Computed values

According to LDA, La2FeZnO6 [R-3] has a density of states within about 0.2 eV of the Fermi energy of 0.590 states/eV per atom, a spin polarization around the Fermi energy of -99.99 % and a highest spin magnetic moment among all atomic sites of 1.662 μ_B.
At the WC level, copper scandium oxide (CuSc₂O) [R3m, No. 160] shows a density of states within about 0.2 eV of the Fermi energy of 0.760 states/eV per atom and an avg. Fermi velocity v_F of 2.308 10⁵ m/s.
According to r²SCAN, COZr₂ [R3̄m, No. 166] (uniaxially strained by +0.5% along [0001]) has a density of states within about 0.2 eV of the Fermi energy of 0.283 states/eV per atom, an avg. Fermi velocity v_F of 6.700 10⁵ m/s, an intraband plasma frequency ω_p (isotropic average) of 5.806 eV, an in-plane Drude plasma frequency of 6.672 eV, a c-axis unscreened plasma energy of 3.480 eV and a ρ_0λ averaged over transport directions of 12.31 10⁻¹⁶ Ω m².
According to PBEsol, molybdenum carbide (Mo₂C) [P3̄1m, No. 162] has a density of states within about 0.2 eV of the Fermi energy of 0.641 states/eV per atom.
At the WC level, ZrHf₂Ru₃ intermetallic [P4/mmm, No. 123] shows a density of states within about 0.2 eV of the Fermi energy of 0.257 states/eV per atom.
In the lab, unstrained Mn2As (tetragonal, P4/nmm) shows an ordered moment of 3.7 μB (powder, for Mn, Mn(I) site, neutron diffraction). At the LDA level, manganese arsenide (Mn₂As) [P4/nmm, No. 129] (uniaxial [100] strain of +3%, laterally clamped) shows a density of states within about 0.2 eV of the Fermi energy of 1.069 states/eV per atom, a spin polarization around the Fermi energy of -31.00 % and a highest spin magnetic moment among all atomic sites of 3.275 μ_B.
At the WC level, ordered LaHg₀.₇₅Zn₀.₂₅ [P4/mmm, No. 123] (under 8 GPa) shows a density of states within about 0.2 eV of the Fermi energy of 0.897 states/eV per atom.
According to PBEsol, Cu3Sn [I4/mmm] (on the lattice of Cu3Ge) has a density of states within about 0.2 eV of the Fermi energy of 0.203 states/eV per atom, an avg. Fermi velocity v_F of 10.77 10⁵ m/s, an intraband plasma frequency ω_p (isotropic average) of 8.138 eV, an in-plane Drude plasma frequency of 8.204 eV, a c-axis unscreened plasma energy of 8.004 eV and a ρ_0λ averaged over transport directions of 8.682 10⁻¹⁶ Ω m².
According to MS2, molybdenum iridium silicide (Mo₂IrSi₃) [P4/mmm, No. 123] has a density of states within about 0.2 eV of the Fermi energy of 0.610 states/eV per atom.
According to HSE06, SrPtAuZn [R3m] has a density of states within about 0.2 eV of the Fermi energy of 0.281 states/eV per atom and an avg. Fermi velocity v_F of 8.098 10⁵ m/s.
Experimentally, unstrained Fe0.5Ni0.5 (alloy, Fm-3m) has an ordered moment of 2.54 μB (single crystal, for Fe, 300 K, disordered, neutron scattering). At the HSE06 level, L10 NiFe [P4/mmm] (+0.5% biaxial strain in the (110) plane) (remark: doubtful: it relaxed to a cell whose proportions differ from the given one's by over 8%) shows a density of states within about 0.2 eV of the Fermi energy of 0.271 states/eV per atom, a spin polarization around the Fermi energy of -21.51 %, a highest spin magnetic moment among all atomic sites of 3.424 μ_B, an E_strained − E_unstrained of 0.494 meV per atom and an average in-plane stress (tensile positive) of 1.283 GPa.
According to r2SCAN+rVV10, ytterbium palladium silicide (YbPd₂Si₂) [I4/mmm, No. 139] (in the unit cell of YbNi₂Si₂) (remark: doubtful: the average over energy may be far from the value at the Fermi level itself, and can even change the other way) has a density of states within about 0.2 eV of the Fermi energy of 1.050 states/eV per atom.
According to HSE06+D3(BJ), hafnium titanium telluride (HfTi₂Te₆) [P3̄1m, No. 162] has a density of states within about 0.2 eV of the Fermi energy of 0.284 states/eV per atom.
According to LDA, tantalum vanadium sulfide (TaV₂S₆) [R3̄, No. 148] has a density of states within about 0.2 eV of the Fermi energy of 0.661 states/eV per atom, a spin polarization around the Fermi energy of 12.74 % and a highest spin magnetic moment among all atomic sites of 0.649 μ_B.
According to HSE06, Nb₄Mo₃Ru intermetallic [Pmmm, No. 47] has a density of states within about 0.2 eV of the Fermi energy of 0.414 states/eV per atom, a modulus of rigidity (Hill average) of 95.00 GPa, an E_Hill of 252.1 GPa, a polycrystalline Poisson's ratio ν (Hill average) of 0.327, a speed of sound (longitudinal, polycrystalline) of 6.161 km s⁻¹ and a S-wave velocity of the polycrystalline material of 3.124 km s⁻¹.
According to SCAN, chromium boride (CrB) [Cmcm, No. 63] (shear strain of +0.75% between the [001] and [010] directions) has a density of states within about 0.2 eV of the Fermi energy of 0.595 states/eV per atom, an avg. Fermi velocity v_F of 3.630 10⁵ m/s, an E_strained − E_unstrained of 0.328 meV per atom and a τ of 1.740 GPa.
According to PBEsol, ordered Mg₂RhSn₀.₅Ge₀.₅ [P6̄m2, No. 187] has a density of states within about 0.2 eV of the Fermi energy of 0.354 states/eV per atom, a modulus of rigidity (Hill average) of 46.67 GPa, an E_Hill of 119.9 GPa, an elastic stiffness c11 of 187.6 GPa, an elastic stiffness c12 of 104.7 GPa and an elastic stiffness c13 of 41.55 GPa.
At the PBEsol+D3(BJ) level, BiPTe [C2/m, No. 12] (under 1 GPa) shows a density of states within about 0.2 eV of the Fermi energy of 0.506 states/eV per atom.
According to SCAN, Ge₄PbSn [Imm2, No. 44] (under 3 GPa) has a density of states within about 0.2 eV of the Fermi energy of 0.131 states/eV per atom.
At the LDA level, YScZnIn intermetallic [F4̄3m, No. 216] shows a density of states within about 0.2 eV of the Fermi energy of 0.807 states/eV per atom and an avg. Fermi velocity v_F of 2.783 10⁵ m/s.
At the MS-PBEl level, LaTiAu₂Ga intermetallic [I4̄m2, No. 119] shows a density of states within about 0.2 eV of the Fermi energy of 0.767 states/eV per atom.
At the r²SCAN level, A15 Cr3Pt [Pm-3n] shows a density of states within about 0.2 eV of the Fermi energy of 1.456 states/eV per atom, a modulus of rigidity (Hill average) of 68.08 GPa, an E_Hill of 189.1 GPa, an elastic stiffness c11 of 420.5 GPa, an elastic stiffness c12 of 215.0 GPa and an elastic stiffness c44 of 51.39 GPa.
At the rSCAN level, ZrTiAgIn intermetallic [P4mm, No. 99] shows a density of states within about 0.2 eV of the Fermi energy of 0.874 states/eV per atom and an avg. Fermi velocity v_F of 3.036 10⁵ m/s.
According to r2SCAN+SOC, Nb₂Pt intermetallic [I4/mcm, No. 140] (+1.6% biaxial strain in (001), no Poisson relaxation) has a density of states within about 0.2 eV of the Fermi energy of 0.838 states/eV per atom, an E_strained − E_unstrained of 14.19 meV per atom and an average in-plane stress (tensile positive) of 7.788 GPa.
According to AM05, Al₂FeIr₂PdTi₂ [P4̄m2, No. 115] (under biaxial strain of +2% in the (001) plane) has a density of states within about 0.2 eV of the Fermi energy of 0.530 states/eV per atom, a spin polarization around the Fermi energy of 40.36 % and a highest spin magnetic moment among all atomic sites of 0.757 μ_B.
According to r²SCAN, NbCuAg intermetallic [P6₃/mmc, No. 194] has a density of states within about 0.2 eV of the Fermi energy of 0.303 states/eV per atom.
At the r²SCAN level, CoCu intermetallic [Pm3̄m, No. 221] shows a density of states within about 0.2 eV of the Fermi energy of 0.860 states/eV per atom, an avg. Fermi velocity v_F of 3.775 10⁵ m/s, a spin polarization around the Fermi energy of -66.11 % and a highest spin magnetic moment among all atomic sites of 1.852 μ_B.
According to PBEsol, magnesium copper oxide (MgCuO₂) [Cmme, No. 67] (uniaxially strained by -1.5% along [010]) has a density of states within about 0.2 eV of the Fermi energy of 0.249 states/eV per atom, an E_strained − E_unstrained of 1.610 meV per atom and a σ (uniaxial, tension positive) of -3.679 GPa.
At the HSE06 level, LaSc₂Zn intermetallic [P4/mmm, No. 123] shows a density of states within about 0.2 eV of the Fermi energy of 0.671 states/eV per atom.
According to HSE06, Ni₂CuGa intermetallic [I4/mmm, No. 139] has a density of states within about 0.2 eV of the Fermi energy of 0.221 states/eV per atom and an avg. Fermi velocity v_F of 10.16 10⁵ m/s.
According to r2SCAN+rVV10, Ta3WMo2 [P4/mmm] has a density of states within about 0.2 eV of the Fermi energy of 0.719 states/eV per atom.
At the HSE06+D3(BJ) level, 1T-PtSe₂ (uniaxially strained by +0.5% along [112̄0]) (remark: doubtful: it relaxed to a cell whose proportions differ from the given one's by over 8%) shows a density of states within about 0.2 eV of the Fermi energy of 0.180 states/eV per atom, an avg. Fermi velocity v_F of 3.920 10⁵ m/s, an E_strained − E_unstrained of 0.240 meV per atom and a σ (uniaxial, tension positive) of 0.763 GPa.